{"compound": "Hf2SnGeO8", "space_group": "Pm", "method": "DFT (PBEsol)", "remark": "doubtful: the cell and its end members may not have kept one structure", "energy of mixing from HfSnO4 and HfGeO4 in the P21/m structure [meV/atom]": 32.76}